First-principles data

Q: What does DFT (LDA) give for HfZrTi2O8 in Cmm2 (remark: doubtful: it includes the strain energy of another functional's geometry)?
A: The ΔHf is -3.62 eV per atom.

Q: What does rSCAN give for Sr2PbSnO6 in P4/mmm (remark: doubtful: it includes the strain energy of another functional's geometry)?
A: The ΔHf is -2.18 eV per atom.

Task: estimate the RPBE result for ordered Zn0.4Cd0.4Hg0.2Se in P3m1 (remark: doubtful: it includes the strain energy of another functional's geometry).
Answer: ΔHf -0.56 eV per atom

Task: estimate the PET-MAD-S 1.6 (machine-learned potential) result for ordered In0.5Al1.5BN3 in P3m1.
Answer: ΔHf -0.86 eV per atom